Simulation summary

the reaction CH3CH2OH* → CH2CH2OH* + H* on Ir(111) precovered with 1.9 hfac per nm², 1.61 nm² cell, hfac: hexafluoroacetylacetonate
functional: optB88-vdW//rev-vdW-DF2
remark: the same calculation in rev-vdW-DF2 missed its lab check on clean surfaces' barriers
energy barrier for the surface reaction from the adsorbed initial state: 0.80 eV
reverse activation barrier from the separately adsorbed products: 0.63 eV

the reaction HfCp2Cl2* → HfCp2Cl* + Cl* on Hf/N-terminated HfN(100)
functional: optB88-vdW//rev-vdW-DF2
remark: the same calculation in rev-vdW-DF2 missed its lab check; the saddle has no imaginary mode on a rigid slab
energy barrier for the surface reaction from the adsorbed initial state: 0.61 eV
E_TS − E(gas-phase reactant): -1.38 eV

Si3H8* → SiH3SiH2* + SiH3* step on Si-terminated NiSi2(111) already holding 7.8 CO* per nm², 1.15 nm² cell
functional: rev-vdW-DF2
remark: this method missed its lab check on clean surfaces' barriers; the surface itself rearranges; the layer rearranges into a lower form than its reference; an adsorbed state may be short-lived; the layer has a lower arrangement that the search missed; counts from the reactant's rearranged layer; the top may be too high, as its layer is in a higher form than the reactant's; the layer is metastable; only an estimate, as no saddle converged
energy barrier for the surface reaction from the adsorbed initial state: 1.54 eV

reaction Co(iPr-amd)2* → Co(CH3CH(CH3)NC(CH3)NC(CH3)CH3)(iPr-amd)* + H* on Co/Si-terminated CoSi(100) precovered with 2.6 CH3 per nm², 1.56 nm² cell, iPr-amd: N,N'-diisopropylacetamidinate
functional: RPBE//rev-vdW-DF2
remark: a bond is so stretched that an adsorbate may be little more than its pieces; the barrier may be far too high, as the path may not begin at the reactant's lowest pose; may be bound too weakly, as this method favours another spin; the reactant is unbound in this method, so this means little
energy barrier for the surface reaction from the adsorbed initial state: 0.72 eV

the reaction RuCl2(CO)3* → RuCl(CO)3* + Cl* on Ru(0001) precovered with 7.9 O per nm², 1.02 nm² cell
functional: rev-vdW-DF2
remark: this method missed its lab check on clean surfaces' barriers; the barrier may be too high, as the path starts above the reactants' lowest state
energy barrier for the surface reaction from the adsorbed initial state: 0.74 eV
E_TS − E(gas-phase reactant): -2.12 eV
E_TS(covered) − E_TS(clean), both relative to the gas phase: 2.68 eV

the reaction CH3CH(CH3)NH2* → CH3CH(CH3)NH* + H* on Al-terminated NiAl(100)
functional: rev-vdW-DF2
remark: this method missed its lab check
energy barrier for the surface reaction from the adsorbed initial state: 0.80 eV
E_TS − E(gas-phase reactant): -0.71 eV

decomposition of surface-bound (CH3)3CNH2 to surface-bound CH3C(CH2)(CH3)NH2 and H on Mo(110) with 10.7 coadsorbed NH per nm², 1.12 nm² cell
functional: r²SCAN+rVV10//rev-vdW-DF2
remark: the same calculation in rev-vdW-DF2 missed its lab check on clean surfaces' barriers
energy barrier for the surface reaction from the adsorbed initial state: 1.20 eV
E_TS − E(gas-phase reactant): 0.44 eV
E_TS(covered) − E_TS(clean), both relative to the gas phase: 1.27 eV

reaction (Cp)* → cyclo[CCHCHCHCH]* + H* on Si-terminated hexagonal MoSi2(10-11)
functional: optB88-vdW//rev-vdW-DF2
remark: the same calculation in rev-vdW-DF2 missed its lab check
energy barrier for the surface reaction from the adsorbed initial state: 1.31 eV

the reaction Ni(EtCp)2* → Ni(cyclo[C(CHCH3)CHCHCHCH])(EtCp)* + H* on Ni/Si-terminated NiSi(111) precovered with 7.8 Ni per nm², 1.54 nm² cell
functional: RPBE//rev-vdW-DF2
remark: an adsorbate's ring lies on the surface, and has nearly left its metal
energy barrier for the surface reaction from the adsorbed initial state: 0.46 eV

Al(acac)I2* → AlI2* + acac* on the Al-terminated Ni2Al3(10-11) surface, acac: acetylacetonate
functional: rev-vdW-DF2
remark: this method missed its lab check; DFT didn't follow the whole path
energy barrier for the surface reaction from the adsorbed initial state: 0.66 eV
E_TS − E(gas-phase reactant): -2.24 eV

the reaction Rh(C2H4)2(acac)* → Rh(CH3C(O)CHC(CH2)O)(C2H4)2* + H* on Rh(211) precovered with 7.9 O per nm², 1.78 nm² cell, acac: acetylacetonate
functional: rev-vdW-DF2
remark: this method missed its lab check on clean surfaces' barriers; the surface itself rearranges
energy barrier for the surface reaction from the adsorbed initial state: 1.53 eV

Cl loss from adsorbed AlCl3 to give AlCl2* and Cl* on the Al/Rh termination of RhAl(110) after preadsorption of 3.0 CH2CHCH2/nm², 1.01 nm² cell
functional: r²SCAN+rVV10//rev-vdW-DF2
remark: the same calculation in rev-vdW-DF2 missed its lab check on clean surfaces' barriers
energy barrier for the surface reaction from the adsorbed initial state: 0.70 eV
E_TS − E(gas-phase reactant): -1.86 eV

reaction Al(C2H5)3* → Al(C2H5)2* + C2H5* on Al-terminated RuAl(100) precovered with 1.9 dmbd per nm², 1.61 nm² cell, dmbd: 2,3-dimethylbutadiene
functional: r²SCAN+rVV10//rev-vdW-DF2
remark: the same calculation in rev-vdW-DF2 missed its lab check on clean surfaces' barriers; the layer rearranges into a higher form than its reference, and a lower one may exist
energy barrier for the surface reaction from the adsorbed initial state: 1.70 eV
E_TS − E(gas-phase reactant): 0.51 eV

the reaction SiHCl* → SiCl* + H* on Si/Ti-terminated C54-TiSi2(131) (axes a < b < c)
functional: optB88-vdW//rev-vdW-DF2
remark: the same calculation in rev-vdW-DF2 missed its lab check; further bonds break past the saddle
energy barrier for the surface reaction from the adsorbed initial state: 0.38 eV

CH3N(CH2)CH3* → CH3N(CH2)CH2* + H* on Al/Cu-terminated θ-CuAl2(101)
functional: optB88-vdW//rev-vdW-DF2
remark: the same calculation in rev-vdW-DF2 missed its lab check
energy barrier for the surface reaction from the adsorbed initial state: 1.17 eV

the reaction Al(C2H5)3F* → Al(C2H5)3* + F* on Al-terminated D023-ZrAl3(110)
functional: optB88-vdW//rev-vdW-DF2
remark: the same calculation in rev-vdW-DF2 missed its lab check; further bonds break past the saddle
energy barrier for the surface reaction from the adsorbed initial state: 0.89 eV